| formula | space group | case | functional | calculated band gap [eV] | lab value |
|---|---|---|---|---|---|
| ordered ZnGe$_{0.5}$Si$_{0.5}$As$_{2}$ | No. 121 | - | BLYP | 0.00 | - |
| Nb$_{3}$Ni$_{2}$ | No. 194 | - | GGA-PBEsol | 0.00 | - |
| HfZrMoTiO8 | P222 | +1.6% uniaxial strain along [010] | HSE | 1.96 | - |
| C$_{6}$H$_{2}$F$_{2}$N$_{2}$O | No. 19 | - | r2SCAN+rVV10 | 2.40 | - |
| W$_{3}$Pb | No. 223 | - | DFT-LDA | 0.00 | - |
| Cs$_{3}$Rb$_{2}$AuSbAs | No. 160 | - | HSE | 1.41 | - |
| Y$_{3}$Sc$_{3}$C$_{2}$ | No. 12 | C2/m-ordered, unlike-pair fraction 50% | GGA-PBEsol | 0.00 | - |
| LiIn$_{2}$Te$_{3}$I | No. 8 | - | HSE12s | 1.98 | - |
| CoPdAu$_{2}$Sn$_{4}$ | No. 12 | -2.4% (100) biaxial strain | GGA-PBEsol | 0.00 | - |
| NaCl-type CdS | - | +2.4% (111) biaxial strain | HSE | 1.15 | unstrained CdS (wurtzite, P63mc): band gap = 2.41 eV (300 K) |
| KAsS$_{3}$ | No. 71 | - | M06-SX | 2.78 | - |
| FrRb$_{2}$VTe$_{4}$ | No. 121 | - | HSE | 1.57 | - |
| Al3BP3Sb | Amm2 | - | HSE | 1.37 | - |
| MnGaO$_{3}$ | No. 194 | - | r²SCAN | 0.00 | - |
| SrAu$_{2}$Ga$_{2}$ | No. 129 | at 2 gigapascals | r²SCAN | 0.00 | - |
| HfZrSnS$_{6}$ | No. 148 | keeping the HfZrSnSe$_{6}$ lattice | HSE06+D3(BJ) | 1.32 | - |